Calculated properties

Within r2SCAN+U, the WMoF₆ (011̄2) surface (space group R3̄, rhombohedral) (2 F termination above WMo and, on the other side, 2 F termination above 2 F and WMo) is found to have an averaged surface energy E_surf of 0.83 J m-2, an occupied surface-state energy relative to the VBM of 0.39 eV, an energy separation of unfilled surface states below the conduction-band bottom of 1.50 eV and a mean surface stress (f_xx + f_yy)/2 (tension positive) of 0.2 N/m.

the Magnéli phase V₅O₉ (102̄) surface (2 O termination above 2 O and O and, on the other side, 2 O termination above O, 2 O and O) was studied in DFT (r2SCAN), where its averaged surface energy E_surf equals 1.02 J m-2 and its mean surface stress (f_xx + f_yy)/2 (tension positive) equals 1.5 N/m.

the pyrochlore Lu₂V₂O₇ (331) surface (space group Fd3̄m, cubic) (O termination above O and Lu₃VO₄ and, on the other side, 2 O termination above O) was studied in DFT (r2SCAN), where its averaged surface energy E_surf equals 1.11 J m-2 and its mean surface stress (f_xx + f_yy)/2 (tension positive) equals 1.5 N/m.

Within DFT (r2SCAN), the (211) surface of BeZnSn2As4 (space group I-4) (ending in Sn over As and ZnAs and, on the other side, ending in As over Sn) is found to have an averaged surface energy E_surf of 0.74 J m-2 and a mean surface stress (f_xx + f_yy)/2 (tension positive) of 0.5 N/m.

Within DFT (r2SCAN), the (101) surface of BaMg12 (space group I4/mmm) (ending in Mg over Mg and 4 Mg and, on the other side, ending in BaMg4 over Mg) is found to have an averaged surface energy E_surf of 0.71 J m-2 and a mean surface stress (f_xx + f_yy)/2 (tension positive) of 0.3 N/m.

Within DFT (r2SCAN), the CaCu₄Al₈ (100) surface (space group I4/mmm, tetragonal) (Al termination above Al and 4 Cu and, on the other side, CaAl₄ termination above Al) is found to have an averaged surface energy E_surf of 1.08 J m-2 and a mean surface stress (f_xx + f_yy)/2 (tension positive) of 2.0 N/m.

Within r2SCAN+rVV10, the AgZnGaTe₃ (201̄) surface (space group Cm, monoclinic) (Ag termination above Te and, on the other side, Te termination above Zn) is found to have an averaged surface energy E_surf of 0.50 J m-2 and a mean surface stress (f_xx + f_yy)/2 (tension positive) of 0.1 N/m.

Within DFT (r2SCAN), the (0001) surface plane of transjordanite (dinickel phosphide) (Ni₃P termination above Ni₃P₂ and, on the other side, Ni₃P₂ termination above Ni₃P) is found to have an averaged surface energy E_surf of 1.45 J m-2 and a mean surface stress (f_xx + f_yy)/2 (tension positive) of 0.8 N/m.